wülfingite (zinc hydroxide) | HSE06 | computed band gap: 4.93 eV
ordered Sn0.75Si0.25O2 (Immm) | HSE06 | computed band gap: 3.37 eV